First-principles data

* cobalt monosilicide (space group P6_3/mmc), started as NiAs type: r2SCAN meta-GGA (remark: doubtful: it includes the strain energy of another functional's geometry) energy relative to the P213 structure 262.2 meV/atom
* FeSi (space group Fm-3m): MACE-MPA-0 (machine-learned potential) (remark: not the ground state) energy relative to the P213 structure 723.6 meV/atom